Crystal, Space group, Case, Theory, Remark, Result
Co3PtCu5, Fmm2, -, DFT (r2SCAN), -, crystal density 10.74 g/cm^3; mean nearest-neighbor separation 2.480 Å; unit cell dimension a 3.689 Å; cell parameter along the b axis 10.59 Å; lattice parameter c 10.92 Å; mean separation ⟨d⟩ between cobalt and its 12 closest neighbors 2.551 Å
CrZr2N3, Immm, -, OFR2, -, magnetic moment per atom 0.4 μB/atom
Pd6NbCa, P4/mmm, "neutral missing Pd atom (VPd) (next to 2 Ca, 2 Nb and 8 Pd), periodic cell with 32 atoms", DFT (PBEsol), doubtful, density of states within about 0.4 eV of the Fermi energy 0.415 states/eV per atom
AlPdBaSi2 (100) surface, I-4m2, d_slab = 8.6 Å, PET-OMAD-S (machine-learned potential), -, surface energy per unit area 0.9 J/m2
GaAl7Sb8, Pmm2, -, hybrid DFT (HSE06), -, crystal density 4.363 g/cm^3; mean nearest-neighbor separation 2.669 Å; unit cell dimension a 4.361 Å; cell parameter along the b axis 8.723 Å; lattice parameter c 12.33 Å; mean separation ⟨d⟩ between antimony and its 4 closest neighbors 2.671 Å
ordered Sr0.75Ca0.25FeO3, P4/mmm, "Ru substitutional on Fe (RuFe), substitution level 1/8", r2SCAN+rVV10, doubtful: it includes the strain energy of another functional's geometry, substitution energy E_sub 1.2 eV
WTaSSe3, P-6m2, "vanadium substitutional on Ta, substitution level 1/6", optPBE-vdW, -, density of states within about 0.4 eV of the Fermi energy 0.381 states/eV per atom; spin polarisation near the Fermi level -4.31 %; total magnetization of the cell 2.212 Bohr magnetons; largest local spin magnetic moment μ_spin 1.238 Bohr magnetons
Sr4GeS5, I4, "neutral S vacancy (6-fold site), 40-atom cell", hybrid DFT (HSE06), -, average nearest-neighbor outward relaxation at the defect site -0.037 Å; maximum displacement of a host atom from its unrelaxed position 0.511 Å
BeZn4S5, R3m, "(11-20) surface, 3.7 Å film", DFT (r2SCAN), -, surface energy per unit area 0.4 J/m2
GaCdSbSe, R3m, "Te substitutional on Sb (TeSb), substitution level 1/13", DFT (PBEsol), doubtful, substitution energy E_sub 0.0 eV
Cu2O (100) surface, Cmcm, d_slab = 3.7 Å, r2SCAN+D4, -, surface energy per unit area 0.9 J/m2
ScPS4, P-1, "ultrathin sheet, 1L nanosheet", PET-OMat-S+D3(BJ) (machine-learned potential), -, energy of cleavage 0.3 J/m2
Nb3Sr2CsO10, P4/mmm, "Ir substitutional on Nb (IrNb) (6-fold site), substitution level 1/6", r2SCAN+D3(BJ)-ATM, -, theoretical widest gap in the density of states around EF 0.585 eV; theoretical energy gap between occupied and unoccupied states 0.161 eV
Ga3ZnY (100) surface, I4mm, d_slab = 8.3 Å, DFT (r2SCAN), -, mean nearest-neighbor separation 2.639 Å; z_max − z_min of the slab's atomic positions 6.747 Å; shortest interatomic distance d_min 2.431 Å
ordered ZnS0.2Te0.1Se0.7, C2, intermediate defect pair, GW (G0W0 from r2SCAN), -, theoretical widest gap in the density of states around EF 2.443 eV; theoretical energy gap between occupied and unoccupied states 2.443 eV
Al2Co4ScZr, P4/mmm, -, WC, -, density of states within about 0.4 eV of the Fermi energy 0.626 states/eV per atom; spin polarisation near the Fermi level 11.79 %; largest local spin magnetic moment μ_spin 0.346 Bohr magnetons